Computed values

According to PBEsol, a neutral cesium-site vacancy (V_Cs) (site 3 of 3) in CsMnCl3 (space group R3m) (simulation box of 30 atoms) has a mean outward relaxation of the nearest neighbours around the defect of 0.037 Å and a maximum atomic displacement in the host lattice of 0.195 Å.

At the PBE level, a neutral germanium-site vacancy (V_Ge) (site 3 of 5) in ordered Sn0.1Si0.4Ge0.5 (space group Cm) (simulation box of 30 atoms) shows a mean outward relaxation of the nearest neighbours around the defect of -0.504 Å and a maximum atomic displacement in the host lattice of 1.945 Å.

At the PBE level, a neutral cobalt antisite on the copper site (Co_Cu) in CuCo2S4 (space group I41/amd) (simulation box of 28 atoms) shows a mean outward relaxation of the nearest neighbours around the defect of -0.092 Å and a maximum atomic displacement in the host lattice of 0.093 Å.

At the PBEsol level, a neutral Ge vacancy (site 3 of 4) in Si3Ge5 (space group Pmm2) (under +0.75% of biaxial strain in the (100) plane ({110} on the underlying cubic axes), 32-atom cell) shows a mean outward relaxation of the nearest neighbours around the defect of -0.353 Å and a maximum atomic displacement in the host lattice of 0.468 Å.

According to rev-vdW-DF2, a neutral Se-on-W antisite in WMoSeTe3 (space group P3m1) (24-atom cell) has a mean outward relaxation of the nearest neighbours around the defect of 0.275 Å and a maximum atomic displacement in the host lattice of 0.487 Å.

At the PBEsol level, a neutral selenium antisite on the tellurium site (Se_Te) (site 2 of 2) in Tl8SeS4Te3 (space group Cmm2) (simulation box of 32 atoms) shows a mean outward relaxation of the nearest neighbours around the defect of -0.082 Å and a maximum atomic displacement in the host lattice of 0.088 Å.

At the PBEsol level, a neutral zinc-site vacancy (V_Zn) (site 1 of 4) in Hg2Zn4S5Se (space group Cm) (simulation box of 36 atoms) shows a mean outward relaxation of the nearest neighbours around the defect of -0.213 Å and a maximum atomic displacement in the host lattice of 0.300 Å.

According to PBEsol, a neutral titanium-site vacancy (V_Ti) in Li5TiP3 (space group P-1) (simulation box of 36 atoms) has a mean outward relaxation of the nearest neighbours around the defect of 0.413 Å and a maximum atomic displacement in the host lattice of 0.602 Å.